crystal	space group	theory	result
Y6NiSb2	P-62m, hexagonal	r2SCAN+rVV10	stiffness coefficient c11 117 GPa; stiffness coefficient c12 42.7 GPa; stiffness coefficient c13 43.5 GPa; stiffness coefficient c33 102 GPa; stiffness coefficient c44 48.2 GPa
C4N5S3	P-1	r2SCAN+rVV10	stiffness coefficient c24 -3.0 GPa; stiffness coefficient c25 -4.2 GPa; stiffness coefficient c26 16.7 GPa; stiffness coefficient c34 -3.1 GPa; stiffness coefficient c35 8.7 GPa; stiffness coefficient c36 -4.2 GPa
Nb4Ni	Fmmm, orthorhombic	r2SCAN meta-GGA	stiffness coefficient c11 230 GPa; stiffness coefficient c12 160 GPa; stiffness coefficient c13 144 GPa; stiffness coefficient c22 255 GPa; stiffness coefficient c23 139 GPa; stiffness coefficient c33 266 GPa
Au7Sn	C2/m, monoclinic	r2SCAN meta-GGA	stiffness coefficient c44 18.1 GPa; stiffness coefficient c55 12.1 GPa; stiffness coefficient c66 12.7 GPa; stiffness coefficient c15 -5.2 GPa; stiffness coefficient c25 -2.4 GPa; stiffness coefficient c35 4.7 GPa
YSc2Sb	Cmcm, orthorhombic	r2SCAN+rVV10	stiffness coefficient c11 110 GPa; stiffness coefficient c12 41.8 GPa; stiffness coefficient c13 56.4 GPa; stiffness coefficient c22 149 GPa; stiffness coefficient c23 42.2 GPa; stiffness coefficient c33 102 GPa
TlBiO2	C2/c, monoclinic	r2SCAN+rVV10	stiffness coefficient c46 -0.7 GPa
Nb3WCr8	P3m1, trigonal	r2SCAN meta-GGA	stiffness coefficient c11 287 GPa; stiffness coefficient c12 155 GPa; stiffness coefficient c13 149 GPa; stiffness coefficient c33 332 GPa; stiffness coefficient c44 63.2 GPa; stiffness coefficient c14 0.0 GPa
AgMg5S6	C2/m, monoclinic	r2SCAN meta-GGA	stiffness coefficient c46 1.1 GPa
ScRhPdPt	Pmmm, orthorhombic	r2SCAN meta-GGA	stiffness coefficient c44 110 GPa; stiffness coefficient c55 115 GPa; stiffness coefficient c66 101 GPa
BaCu2Al3	Cmcm, orthorhombic	r2SCAN meta-GGA	stiffness coefficient c11 131 GPa; stiffness coefficient c12 46.2 GPa; stiffness coefficient c13 31.6 GPa; stiffness coefficient c22 134 GPa; stiffness coefficient c23 46.7 GPa; stiffness coefficient c33 163 GPa
C13H10ClNO	P-1	r2SCAN+rVV10	stiffness coefficient c45 0.7 GPa; stiffness coefficient c46 -0.5 GPa; stiffness coefficient c56 -0.9 GPa
MgTiB4	Immm, orthorhombic	r2SCAN meta-GGA	stiffness coefficient c11 574 GPa; stiffness coefficient c12 69.0 GPa; stiffness coefficient c13 47.8 GPa; stiffness coefficient c22 531 GPa; stiffness coefficient c23 72.0 GPa; stiffness coefficient c33 377 GPa